formula  space group  case  method  remark  result
wurtzite gallium mononitride  P6_3mc, hexagonal  Ru interstitial, spin-polarized, total moment 1 μB at charge state +1 and 0 μB at charge state 0, not the lowest-energy structure but a metastable one at charge state +1  DD-r²SCAN  one charge is never the lowest (negative U); the spin is unsure; such values missed their lab check  structural relaxation energy of the q = +1 state from the atomic positions of the q = 0 state 0.52 eV; Huang–Rhys factor S for relaxation in charge state +1 from the geometry of charge state 0 10; ħΩ (charge +1, +1/0 configuration coordinate) 43 meV; structural relaxation energy of the q = 0 state from the atomic positions of the q = +1 state 0.53 eV; Huang–Rhys factor S for relaxation in charge state 0 from the geometry of charge state +1 10; ħΩ (charge 0, +1/0 configuration coordinate) 45 meV
amorphous In-Ga-Zn oxide (In:Ga:Zn = 1:2:1)  -  O atom (bonded to 3 Ga; 3.63 Å from the defect) at an O vacancy holding two H (charge 0; as two H on metals; the missing O was bonded to 1 Ga and 3 Zn; nearest metals Zn at 1.7 Å, Zn at 1.9 Å, Zn at 1.9 Å, Ga at 2.4 Å and In at 3.5 Å)  r²SCAN  not checked against measurements; a learned potential made the glass; includes a lasting rearrangement of the glass; with the core hole its sign may differ  initial-state O 1s binding energy relative to the average for oxygen in the defect-free film 0.65 eV; change in the atom's initial-state O 1s binding energy on introducing the defect 0.11 eV
gas-phase reaction BH2OCH(CH2N(CH3)2)(CH3) → CH3N(CH3)CH2CHCH2 + BH2OH  -  -  PBE0-D3(BJ)  not checked against measurements  molar reaction enthalpy at 298 K 124.7 kJ/mol; ΔS_reaction (T = 298 K, P = 1 bar) 205 J/(mol K)
amorphous InGaZnO4 (cooled at 3 K/ps)  -  In atom (bonded to 5 O; 3.63 Å from the defect) at an O vacancy holding one H (charge -1; as H on metal; the missing O was bonded to 1 In and 2 Ga; nearest metals Ga at 1.6 Å, In at 1.6 Å, Ga at 2.2 Å, In at 3.1 Å and Ga at 3.6 Å)  r²SCAN  such values missed their lab check, which had only other elements; a learned potential made the glass; metals trap two of the electrons, and in HSE06 such forms are almost never as stable as charge +1; the sign means little, as η is near 1  C_Q(¹¹⁵In) -254 MHz; η_Q 0.90
amorphous In-Ga-Zn oxide (In:Ga:Zn = 10:1:1)  -  Zn atom (bonded to 4 O; 2.52 Å from the defect) at interstitial H (charge -1; as a hydroxyl; nearest metals Zn at 2.5 Å, In at 2.6 Å, In at 2.7 Å, In at 3.4 Å and In at 3.6 Å)  r²SCAN  such values missed their lab check; a learned potential made the glass; it may ionize in a larger cell; metals trap two of the electrons, and in HSE06 such forms are almost never as stable as charge +1; includes a lasting rearrangement of the glass; the sign means little, as η is near 1  ⁶⁷Zn quadrupole coupling constant (C_Q) -18.3 MHz; η_Q 0.91
reaction Ru(Me-amd)(CO)* → Ru(CO)* + Me-amd* on Ru/Si-terminated CsCl-type RuSi(110)  -  Me-amd: N,N'-dimethylacetamidinate  r²SCAN+rVV10//rev-vdW-DF2  the same calculation in rev-vdW-DF2 missed its lab check  intrinsic activation energy of the surface step, from the adsorbed reactant 0.93 eV
isolated Mg⁰–Ge⁰ atom pair  -  collision: head-on, energy: CM frame, electronic state: lowest found  scalar-relativistic Hartree-Fock  not checked against measurements  turning-point distance for a collision energy of 1 eV 2.028 Å; turning-point distance for a collision energy of 3 eV 1.842 Å; turning-point distance for a collision energy of 10 eV 1.541 Å; turning-point distance for a collision energy of 30 eV 1.203 Å; turning-point distance for a collision energy of 100 eV 0.900 Å; turning-point distance for a collision energy of 300 eV 0.682 Å
cubic BAs  F-43m  F on As's site  r²SCAN with HSE06 band edges  -  highest stable defect charge state 1 e; lowest value of q among the stable charge states -1 e